First-principles data

r²SCAN, from the optical spectrum predicts that CdInLi (space group P-6m2, no. 187) has a plasma frequency of the Drude term of 6.20 eV.

a learned potential, Reuss's bound at 300 K, on a structure that the potential relaxed and DFT didn't gives LaRu2Si2 (space group I4/mmm) a MLFF Reuss bound on the bulk modulus at room temperature of 128.5 GPa.

optB86b-vdW predicts that BrCa2F2 (space group I4/mmm, no. 139) has an enthalpy of formation of -3.06 eV atom⁻¹.

isotropic Eliashberg theory in PBEsol predicts that Ge2Li4Sb2Sr3 (space group Immm, no. 71) has an isotropic Migdal–Eliashberg critical temperature of 0.0 K.